Simulation summary

Compound & Space group & Case & Method & Remark & Result & measured \\
\hline
gas-phase conversion of NbBr$_5$ to NbBr$_4$Cl via protonolysis by HCl with release of HBr & - & - & transition-state theory with Eckart tunneling on PW6B95-D3(BJ)//ωB97X-D3(BJ) & the same calculation in ωB97M-V missed its lab check on rates & common logarithm of the high-pressure limiting rate coefficient in cm³ molecule⁻¹ s⁻¹ at 100 °C -16.0; common logarithm of the high-pressure limiting rate coefficient in cm³ molecule⁻¹ s⁻¹ at 200 °C -15.4; common logarithm of the high-pressure limiting rate coefficient in cm³ molecule⁻¹ s⁻¹ at 300 °C -15.0; common logarithm of the high-pressure limiting rate coefficient in cm³ molecule⁻¹ s⁻¹ at 400 °C -14.6 & - \\
amorphous In-Ga-Zn oxide (In:Ga:Zn = 5:1:3) & - & O atom (neighbours Zn at 2.01 Å (which has 4 O), In at 2.12 Å (3 O), In at 2.16 Å (5 O), In at 2.34 Å (6 O); 2.65 Å from the defect) at an O vacancy holding two H (charge 0; as two H on metals; the missing O was bonded to 3 In and 1 Ga; nearest metals Ga at 1.9 Å, In at 2.3 Å, In at 2.3 Å, In at 2.4 Å and In at 3.5 Å) & r²SCAN ΔSCF & not checked against measurements; a learned potential made the glass & O 1s BE shift vs. mean O BE of the defect-free film 0.38 eV & - \\
low-density a-InGaZnO$_4$ (ρ = 4.75 g/cm³) & - & O atom (bonded to 3 In at 2.06 to 2.18 Å), defect-free, melt-quenched sample 6 & r²SCAN with semicore states & such values missed their lab check; a learned potential made the glass & ¹⁷O quadrupolar coupling constant C_Q 2.96 MHz & - \\
H-covered Ru(0001) (θ = 1 ML, fcc sites) & - & surface Ru atom (bonded to 3 H and 9 Ru, and to N of the adsorbate; 0.1 Å above the adsorbate-free surface's top heavy atom) beside intact adsorbed 1,2,4-triazole, adsorption density 0.99 nm⁻² & r²SCAN+rVV10 & - & shortest Ru–H bond length 1.93 angstrom; Ru-H bond length (max) 1.97 angstrom; Ru-Ru bond length (min) 2.70 angstrom; longest Ru-Ru bond distance 2.72 angstrom; interatomic distance of the Ru-N bond (substrate to adsorbate) 2.36 angstrom & - \\
bare, unpassivated (110) RuAl & - & F atom (bonded to Al and Ru of the surface; one of 2 alike) of reacted CF3 (split into CF (on Ru) and 2 × F (on Al and Ru)), adsorption density 1.00 nm⁻² & PBEsol ΔSCF on r²SCAN+rVV10 geometries & its lab check passed, but had no case like this; other products may be lower & E$_B$(F 1s) (E$_F$ = 0, calibrated to one experimental line) 684.33 eV & - \\
gas-phase reaction V(NtBu)(OiPr)3 → V(NtBu)H(OiPr)2 + Me2CO & - & - & ωB97M-V//PBE0-D3(BJ) & not checked against measurements & ΔH^‡(298 K), single step 176.8 kJ mol⁻¹; one-step free-energy barrier, ΔG‡, at T = 298 K and p = 1 bar 175 kJ mol⁻¹; one-step free-energy barrier, ΔG‡, at T = 500 K and p = 1 bar 173 kJ mol⁻¹; one-step free-energy barrier, ΔG‡, at T = 700 K and p = 1 bar 171 kJ mol⁻¹ & - \\
Si(100)-(2×1), with one F on each dimer atom & - & etch step (*Si)2GeF2 + F(g) → Ge-F-Si, with the radical bridging the two atoms whose bond has parted (F• breaking the Ge-Si back bond, from the Ge side; once the site has reacted with 1 F2; Ge in place of the reacting Si atom), 1.18 nm² cell & rev-vdW-DF2//r²SCAN+rVV10 & not checked against measurements; its electronic state is in doubt; other bonds change too & reaction energy with the separated reactants as the zero of energy -2.92 eV & - \\
monoclinic ZrO2 & P21/c & interstitial H next to interstitial O, charge 0, spin 1/2, about C1 symmetry, nucleus: Zr with 8 O at 2.10 to 2.40 Å, 2.21 Å from the atom with the most spin & HSE06 & this charge is never the stable one; the sign means little, as η is near 1 & quadrupole interaction constant eQV_zz/h for zirconium-91 -32.8 MHz; asymmetry parameter of the electric-field-gradient (EFG) tensor 0.90 & - \\
gas-phase electron-impact dissociative ionization RhOBr$_2$ + e⁻ → O⁺ + RhBr$_2$ + 2e⁻ & - & - & CCSD(T)//ωB97X-D3(BJ) & not checked against measurements; some of this molecule's thresholds have a large triples correction & 0 K thermochemical threshold energy 17.30 eV & - \\
anatase TiO2 with 7 Ge for Ti in 8 formula units & - & one quasi-random cell, stress-free, space group P-42m & PBEsol & not checked against measurements & lowest Γ-point optical phonon frequency (24-atom cell, no LO-TO splitting) 89 1/cm; highest Γ-point optical phonon frequency (24-atom cell, without LO-TO splitting) 808 1/cm & - \\
solid Mo(C11H11)(allyl)(CO)2 (C11H11 has SMILES Cc1ccc(C)[c-]2cccc12) & - & molecular crystal, space group P21/c, 4 formula units per primitive cell & rev-vdW-DF2 & this method missed its lab check on differences between like compounds; this functional's sublimation energies depend on the pseudopotentials & E$_{sub}$ (no ZPE or thermal corrections) 118.4 kJ mol⁻¹; approximate solid-to-gas enthalpy change at 298 K (static energy change − 2RT) 113.4 kJ mol⁻¹; ΔE (crystal → unrelaxed gas-phase molecules) 120.9 kJ mol⁻¹; monomer relaxation energy E(optimized) − E(crystal geometry) -2.5 kJ mol⁻¹ & - \\
IrF$_3$ & R$\bar{3}$c & - & optB88-vdW//rev-vdW-DF2 & not checked against measurements & Gibbs free energy of formation at 200 °C from solid Ir and F$_2$ gas at 1 bar (harmonic approximation) -1.127 eV per atom; Gibbs free energy of formation at 300 °C from solid Ir and F$_2$ gas at 1 bar (harmonic approximation) -1.064 eV per atom; Gibbs free energy of formation at 400 °C from solid Ir and F$_2$ gas at 1 bar (harmonic approximation) -1.001 eV per atom & - \\
conversion of [Ag(H$_2$O)$_5$]⁺ plus NH$_2$OH to [Ag(NH$_2$OH)(H$_2$O)$_3$]⁺ plus 2 H$_2$O in aqueous medium & - & ligand, in any protonation state: hydroxylamine & ωB97M-V/SMD//B3LYP-D4 with no outer waters & this method missed its lab check; the method's mean absolute error on like measurements is 8.1 log units; a structure keeps a stray imaginary mode & log10 K$_{assoc}$ at T = 25 °C 4.7; ΔG° of reaction at 25 °C -27.0 kJ mol⁻¹ & - \\
alpha-quartz SiO$_2$ & P3$_2$21 & hydrogen–carbon defect pair (H$_{i}$–C$_{O}$), charge 0, spin 1/2, about C1 symmetry, nucleus: O with 2 Si at 1.60 to 1.62 Å, 2.75 Å from the atom with the most spin & HSE06 & - & local p-channel spin population (PAW-sphere projection) 0.014 electrons & - \\
one Ga atom on free-standing monolayer 1T-TiS2 with one S vacancy in the upper face & - & - & rev-vdW-DF2 on r²SCAN+rVV10 geometries & not checked against measurements & through-sheet diffusion barrier from above, starting at the landing site 2.35 eV; energy barrier for penetration through the sheet from below, measured from the landing site 2.35 eV & - \\
MoCp2(NH) adsorbed on Mo/N-terminated β-Mo2N(001) & - & - & rev-vdW-DF2 & the program warned about an electronic state; some starts fell apart, so it may be short-lived & longest C-C bond length in the adsorbate 1.51 angstrom; longest intra-adsorbate C-H bond length 1.15 angstrom; intramolecular Mo–N bond length of the adsorbed species 1.90 angstrom & - \\
hydrogenated amorphous carbon with 36 atomic percent hydrogen (simulated as C$_{96}$H$_{54}$) & - & one Ne atom, at the barrier top, within the 27-membered carbon ring at a single cell's bottleneck, centred 1.46 Å from the nearest atom of the undeformed glass, tightest contact 1.97 Å from Ne to H & r²SCAN+rVV10 & the glass is a bond-switching model & net Bader charge of the neon atom -0.05 e; maximum displacement magnitude among the glass matrix atoms 0.62 angstrom; distortion energy of the glass matrix 0.32 eV & - \\
amorphous Ga-Zn-O with Ga:Zn = 1:2 & - & O atom (bonded to 1 Ga and 2 Zn; 3.43 Å from the defect) at an O vacancy holding two H (charge +2; as one H on metal and a hydroxyl; the missing O was bonded to 1 Ga and 3 Zn; nearest metals Ga at 1.9 Å, Zn at 1.9 Å, Zn at 2.1 Å, Zn at 2.8 Å and Zn at 3.3 Å) & r2SCAN & not checked against measurements; a learned potential made the glass; without the cell's charged background, about 0.2 eV higher per unit of positive charge; with the core hole its sign may differ & O 1s XPS binding energy shift (initial-state approximation) referenced to the mean of all O sites in the defect-free film -0.15 eV; defect-induced initial-state shift in the O 1s binding energy of the same atom 0.35 eV & - \\
electron-impact polar dissociation of NiBr gas to Br⁻ + Ni⁺ & - & - & PBE0-D3(BJ)//ωB97X-D3(BJ) & not checked against measurements & 0 K thermochemical threshold energy 7.87 eV & - \\
MoO$_2$(C$_2$H$_4$)F* dissociation into MoO$_2$F* and C$_2$H$_4$* on Mo(110) & - & - & harmonic transition-state theory on rev-vdW-DF2 & this method missed its lab check on barriers & log10 of the rate constant of the forward reaction in s⁻¹ at 200 °C 7.7; log10 of the rate constant of the forward reaction in s⁻¹ at 300 °C 8.7; log10 of the rate constant of the forward reaction in s⁻¹ at 400 °C 9.5; log10(k$_{rev}$/s⁻¹) at 300 °C, per site at unit coverages 5.8 & - \\
AlH$_2$(N(CH$_3$)$_2$)(ads) → AlH$_2$(ads) + N(CH$_3$)$_2$(ads) on IrAl(110) (Al/Ir-terminated) & - & - & r²SCAN+rVV10//rev-vdW-DF2 & the same calculation in rev-vdW-DF2 missed its lab check & energy of the activated complex relative to the reactant in the gas phase -3.19 eV & - \\
regular O atom near the interface of HfO2/SiO2 on Si(001) & - & 2.2 Å into the amorphous SiO2 from interface 4, the lower (001) face of Si against SiO2, total charge +1, reaction: H in a bond of the channel → H on the interface's O & HISS & one path at one site in one model; not checked against measurements & activation barrier in the forward direction 1.35 eV; reverse reaction barrier 1.44 eV; reaction energy, ΔE -0.08 eV & - \\
a-In–Ga–Zn–O with cation ratio In:Ga:Zn = 1:1:4 & - & O atom (of a hydroxyl; neighbours Zn at 1.99 Å (which has 4 O), Zn at 2.04 Å (5 O), Zn at 2.14 Å (5 O); H at 0.984 Å; 0.98 Å from the defect) at interstitial H (charge +1; as a hydroxyl; nearest metals Zn at 2.3 Å, Zn at 2.4 Å, Zn at 2.4 Å, Zn at 2.6 Å and Zn at 2.7 Å), 1 eV line broadening, absolute energy scale set by the measured peak of ZnO & r²SCAN with a full core hole & not checked against measurements; a learned potential made the glass; includes a lasting rearrangement of the glass & absolute height of the 1st of 2 peaks in the oxygen K-edge absorption spectrum 1.39 Mb; cross section at the 2nd of 2 maxima in the O K-edge NEXAFS 1.39 Mb & - \\
NiAl & Pm$\bar{3}$m & anti-site disordering, long-range order parameter S = 0.75, with 1 fully ordered and 0 fully disordered & PBEsol & - & minimum Al–Al nearest-neighbor distance 2.51 angstrom; minimum Al–Ni nearest-neighbor distance 2.28 angstrom; minimum Ni–Ni nearest-neighbor distance 2.37 angstrom & - \\
an isolated pair of neutral Ti and Se atoms & - & lowest electronic state found, relative to the separate atoms & scalar-relativistic MP2 & not checked against measurements & pair interaction energy at an interatomic distance of 0.25 Å 8068.9 eV; pair interaction energy at an interatomic distance of 0.3 Å 5255.6 eV; pair interaction energy at an interatomic distance of 0.35 Å 3629.2 eV; pair interaction energy at an interatomic distance of 0.4 Å 2563.3 eV; pair interaction energy at an interatomic distance of 0.45 Å 1786.6 eV; pair interaction energy at an interatomic distance of 0.5 Å 1278.9 eV & - \\
TiSi2 & Fddd & (010) surface, outer planes as cut: Si/Si/Ti/Si at depths of 0.0/0.6/1.4/2.1 Å, axes: 4.8 × 8.3 × 8.5 Å & rev-vdW-DF2 & not checked against measurements & work function 4.56 eV & TiSi2 (Fddd): work function 4.1 eV \\
the reaction Al(N(CH3)2)(Cp)* → Al(N(CH3)2)* + (Cp)* on Al-terminated γ-TiAl(110) & - & - & optB88-vdW//rev-vdW-DF2 & the same calculation in rev-vdW-DF2 missed its lab check & barrier height from the adsorbed reactant to the transition state 0.82 eV & - \\
clean cobalt (0001) surface & - & ordered monolayer of the phosphonic acid C8H19O3P (R-PO(OH)2 → RPO3* + H2, R = octyl), 3.17 molecules/nm², 1 per cell & rev-vdW-DF2 & this kind of calculation missed its lab check & z$_{max}$(molecules) − z$_{max}$(uncoated surface), excluding H atoms 9.3 angstrom & - \\
HfSiO$_4$ & I4$_1$/amd & silicon vacancy, charge +1, spin 3/2, about Cs symmetry, nucleus: O with 1 Si at 1.63 Å and 2 Hf at 2.15 to 2.31 Å, 2.19 Å from the atom with the most spin & DD-PBE0 on HSE06 geometries & this charge is never the stable one; a lower, rearranged state exists; the state is in doubt; the ground state is unsure & isotropic hyperfine interaction with the oxygen-17 nucleus -27.9 MHz; uniaxial hyperfine constant b of the oxygen-17 nucleus (A∥ = a + 2b) -5.40 MHz; N↑ − N↓ in the atom's Voronoi cell 0.096 electrons & - \\
vacancy-compensated Er-doped ZrO$_2$ in the antipolar Pbca structure, 18.8% Er on cation sites, 4.69% V_O on O sites & - & 0 GPa, Zr$_{26}$Er$_6$O$_{61}$ quasirandom supercell, single configuration & PBEsol & not checked against measurements; the antipolar phase is strongly distorted; a more distorted form of the stress-free antipolar phase is lower & min(a$_{pc}$, b$_{pc}$, c$_{pc}$) 5.086 angstrom; middle pseudocubic lattice parameter 5.143 angstrom; largest of the three pseudocubic cell lengths 5.237 angstrom & - \\
pseudomorphic Zr on clean TiN(100) & - & - & r²SCAN+rVV10 & - & ε$_{xx}$ = ε$_{yy}$ relative to fcc (100) at equal atomic volume (positive = tension) -6.8 % & - \\
tetragonal (P42/nmc) ZrO$_2$ with uncompensated O vacancies on 3.12% of the O sites & - & lattice-matched to the (001) plane of the polar phase at -2% biaxial strain, in its own lowest-energy orientation, Zr$_{32}$O$_{62}$ supercell & PBEsol & not checked against measurements & min(a$_{pc}$, b$_{pc}$, c$_{pc}$) 4.951 angstrom; middle pseudocubic lattice parameter 5.100 angstrom; largest of the three pseudocubic cell lengths 5.149 angstrom & - \\